Calculated properties

We ran r2SCAN on 3C-SiC(100) covered by V and found that its interface energy is 0.98 J/m2.

We ran r2SCAN on Mo3Ga on InGaP2(001) and found that its interface energy is 0.71 J/m2.

When Si(111) covered by Nb5Si3, with segregated B is calculated with r2SCAN, the interface energy is 1.24 J/m2.

When GaAs(110) covered by ZrSi2 is calculated with r2SCAN, the interface energy is 0.68 J/m2.